When an O atom (neighbours Ga at 1.83 Å (which has 4 O), Zn at 1.88 Å (4 O), Zn at 2.02 Å (4 O)) in melt-quenched amorphous InGaZnO₄ (quench rate 3 K/ps) (defect-free, melt-quenched sample 7, broadened by 1 eV, energy scale aligned to the experimental peak of ZnO) is calculated with r2SCAN with half a core hole (remark: such values missed their lab check; a learned potential made the glass), the O K-edge XANES onset energy at σ = 0.25 Mb is 532.09 eV, the O K-edge absorption centroid position in the 528–548 eV window is 538.98 eV, the energy of the 1st of 3 peaks in the oxygen K-edge X-ray absorption spectrum is 534.4 eV, the E_peak (O K-edge XAS, 2nd of 3 peaks) is 536.1 eV and the O K-edge XAS peak energy E_peak (3rd of 3) is 542.0 eV.